Computed values

* In2Ag13 in P-1, (100) surface, 9.9 Å thin film: PBEsol theoretical band gap E_g 0.00 eV
* Ca2SiO4 in C2/c: PBEsol theoretical band gap E_g 4.62 eV
* Zn4Au5Ge in P4/mmm, (101) surface, 12.5 Å thin film: HSE12s theoretical band gap E_g 0.00 eV
* InGaSbBi in I212121: PBEsol theoretical band gap E_g 0.00 eV
* CrZrB in P4/nmm, (001) surface, 13.4 Å thin film: PBEsol theoretical band gap E_g 0.00 eV
* CuY3Mg3Ge2 in P-62m, (10-10) surface, 12.4 Å thin film: r2SCAN theoretical band gap E_g 0.00 eV
* AgAu5 in P-62m, (10-10) surface, 12.9 Å thin film: HSE06 theoretical band gap E_g 0.00 eV
* Al2BaTe4 in P4/nbm, (100) surface, 8.4 Å thin film: HISS theoretical band gap E_g 3.21 eV
* Ga2AuPt2 in P4/mbm, (100) surface, 11.1 Å thin film: LDA theoretical band gap E_g 0.00 eV
* gamma-Rh2SrAs2: r2SCAN+SOC theoretical band gap E_g 0.00 eV
* In2AgAuNi in P3m1, (11-20) surface, 8.8 Å thin film: HSE06 theoretical band gap E_g 0.00 eV
* AlPtSc in Pnma, (001) surface, 11.3 Å thin film: HSE12s+SOC theoretical band gap E_g 0.00 eV
* SnNi2Sb in P-6m2: OFR2 theoretical band gap E_g 0.00 eV
* NiCuO2 in C2/m, (100) surface, 12.1 Å thin film: HSE06 (remark: doubtful) theoretical band gap E_g 2.70 eV; vs measured: NiCuO2 (phase not stated): band gap 2.4 eV (sol-gel film, grain size 115 nm)
* AgBS2, (001)-oriented film, approximately 9 Å thick, indexed in the ordered unit cell, with Te on the outermost S sites: HSE12 theoretical band gap E_g 2.63 eV
* Pd5SnSe2 in I4/mmm, sheet, 1 layer: HSEsol theoretical band gap E_g 0.00 eV